DFT results

YCuTe2 [P3m1, no. 156] by r2SCAN → E_f -1.1 eV/atom
Mg2O(OH)2 [P-3m1, no. 164] by r2SCAN+rVV10 → E_f -2.2 eV/atom
NdFe4Al8 [I4/mmm] by r2SCAN → E_f -0.4 eV/atom
Ac2IrBr [R-3m, no. 166] by r2SCAN → E_f -1.4 eV/atom
AlSe (aluminum monoselenide) [R3m, no. 160] by r2SCAN+rVV10 → E_f -0.8 eV/atom
LiCaGe2 [Pnma, no. 62] by r2SCAN → E_f -0.6 eV/atom
Be2GeSiN4 [I-4] by r2SCAN → E_f -1.1 eV/atom
rutile titanium dioxide, spin-paired calculation by r2SCAN → E_f -3.3 eV/atom; vs experiment: TiO2 (rutile, P42/mnm): formation enthalpy = -912 kJ/mol (298 K)
PaNiP [P6_3/mmc, no. 194] by r2SCAN → E_f -1.2 eV/atom
Ba2Ag2VF12 [P-1, no. 2] by r2SCAN+U → E_f -2.9 eV/atom
YPd4Au3 [Pmma] by revTPSS → E_f -0.5 eV/atom
Sc3In5TaO14 [P321, no. 150] by r2SCAN → E_f -2.4 eV/atom
NiGaCrO4 [P4122] by r2SCAN+U → E_f -2.0 eV/atom
SnV6O12 [R-3, no. 148] by r2SCAN+U → E_f -2.4 eV/atom
Sc6AsTe2 [P-62m, no. 189], spin-paired calculation by r2SCAN → E_f -1.0 eV/atom
CuAl2Cr3S8 [R3m] by r2SCAN → E_f -1.1 eV/atom
BeSiAsP [Cc, no. 9] by r2SCAN+rVV10 → E_f -0.4 eV/atom
CaAu3Ga2 [Pnma, no. 62], spin-paired calculation by r2SCAN → E_f -0.5 eV/atom
SrMnF5 [C2/c, no. 15] by r2SCAN+U → E_f -3.4 eV/atom
ScVO3 [R-3, no. 148] by HSE06 → E_f -3.2 eV/atom
InTaS2 [P-6m2, no. 187] by r2SCAN → E_f -1.0 eV/atom
Ti4Os5Al [P4/mmm, no. 123] by r2SCAN → E_f -0.8 eV/atom
gamma-copper(I) chloride by r2SCAN → E_f -0.6 eV/atom; vs experiment: formation enthalpy = -137.2 kJ/mol (nantokite, 298 K)
MnFeIn2 [P4/mmm, no. 123] by r2SCAN → E_f 0.1 eV/atom
LiSnVO4 [Imma, no. 74] by r2SCAN+U+rVV10 → E_f -2.2 eV/atom
Y3Ni2Si2 [Pbcm, no. 57] by r2SCAN → E_f -0.7 eV/atom
NaCuZn2F7 [C2/c, no. 15] by r2SCAN+U+rVV10 → E_f -2.5 eV/atom
Mn3Pd5 [Cmmm, no. 65] by r2SCAN → E_f -0.5 eV/atom
Cr2Rh3 [Cmcm, no. 63] by r2SCAN → E_f -0.1 eV/atom
BaMg2Cu2 [C2/m, no. 12] by r2SCAN → E_f 0.0 eV/atom
SrCaMgP2 [P3m1, no. 156] by r2SCAN → E_f -1.2 eV/atom
Cu2SiS3 [Cmc2_1, no. 36] by r2SCAN+rVV10 → E_f -0.6 eV/atom